First-principles data

With r2SCAN meta-GGA, we obtain for YCr2Ge2 (I4/mmm) a crystallographic density Dx of 6.214 g cm⁻³, an average nearest-neighbour interatomic distance of 2.625 Å, a cell length a of 4.046 Å, a unit-cell parameter c of 11.04 Å and an average of the 5 shortest interatomic distances from the Ge site of 2.521 Å.
Calculations on MgIn2Se4 (P-42m, #111) with HSE06+D3 yield a crystallographic density Dx of 4.794 g cm⁻³, an average nearest-neighbour interatomic distance of 2.578 Å, a cell length a of 5.783 Å, a unit-cell parameter c of 5.901 Å and a minimum nearest-neighbour distance for In of 2.594 Å.
With DFT (PBEsol), we obtain for Mn3Al5 (P4/mmm, #123) a crystallographic density Dx of 4.822 g cm⁻³, an average nearest-neighbour interatomic distance of 2.503 Å, a cell length a of 3.001 Å, a unit-cell parameter c of 11.46 Å and an average of the 8 shortest interatomic distances from the Mn site of 2.515 Å.
With DFT (PBEsol), we obtain for La4Pt2Pd2As3P (C2, #5) a crystallographic density Dx of 9.127 g cm⁻³, an average nearest-neighbour interatomic distance of 2.682 Å, a cell length a of 8.629 Å, a lattice constant b of 14.94 Å, a unit-cell parameter c of 9.077 Å and a β (conventional cell) of 118.4 °.